Calculated properties

1L CuInP₂S₆ (CuInP₂S₆ structure type), at +2% biaxial strain, in a form with the mobile ion in the middle plane, moved towards the other metal, on the polar form's lattice | r²SCAN (remark: not checked against measurements) | total energy minus that of the polar form 279.24 meV per 10-atom cell